Computed values

TaNbN$_2$ [#44], +1.5% biaxial strain in the (001) plane; GGA-PBEsol; energy relative to the unstrained cell: 11.70 meV/atom; mean in-plane stress, positive in tension: 11.94 GPa
Ti$_3$Co$_2$Ni$_2$Si$_5$ [#25], +3% biaxial strain in the (001) plane; GGA-PBE; volume: 14.6 Å³/atom